According to r2SCAN meta-GGA, YNaP2S6 (P-1) has a rms displacement along one axis (Y, 0 K) of 4.4 pm and a rms displacement along one axis (Y, 300 K) of 10.9 pm. According to r2SCAN+U, SrFe3(P2O7)2 (P21/c) has a vibrational free energy (50 K) of 89 meV/atom, a vibrational free energy (100 K) of 88 meV/atom, a vibrational free energy (200 K) of 80 meV/atom, a vibrational free energy (298 K) of 66 meV/atom, a vibrational free energy (600 K) of -9 meV/atom and a vibrational free energy (1000 K) of -161 meV/atom. According to r2SCAN meta-GGA, 2H-SiC (P63mc) (at 300 K) has a median free path (heat carriers) of 950 nm, a median speed (heat carriers) of 7.1 km/s and a median lifetime (heat carriers) of 100 ps. According to HSE06+SOC, hole carriers in ordered CuGaTe0.5S1.5 (C2) has a highest power factor over relaxation time (300 K) of 16 ×10¹⁰ W/(m K² s), a highest power factor over relaxation time (600 K) of 46 ×10¹⁰ W/(m K² s) and a highest power factor over relaxation time (900 K) of 68 ×10¹⁰ W/(m K² s). According to r2SCAN meta-GGA, beta-Zr2N2S has a rms displacement along one axis at 298 K (Zr) of 0.057 Å, a rms displacement along one axis at 298 K (N) of 0.066 Å and a rms displacement along one axis at 298 K (S) of 0.070 Å. At the r2SCAN+U+rVV10 level, CaPbMnCl6 (P-31c) shows a vibrational free energy (50 K) of 25 meV/atom, a vibrational free energy (100 K) of 19 meV/atom, a vibrational free energy (200 K) of -5 meV/atom, a vibrational free energy (298 K) of -40 meV/atom, a vibrational free energy (600 K) of -192 meV/atom and a vibrational free energy (1000 K) of -454 meV/atom. According to HSE06 hybrid DFT, TbCuPb (P63mc) has a undoped Seebeck coefficient with scattering by density of states (300 K) of 10 μV/K, a undoped Seebeck coefficient with scattering by density of states (600 K) of 25 μV/K and a undoped Seebeck coefficient with scattering by density of states (900 K) of 36 μV/K. According to r2SCAN+rVV10 and HSE06, CuCsCl3 (P6122) (remark: signs depend on the cell's orientation) has a piezoelectric strain coefficient (d14) of 2.6 pC/N.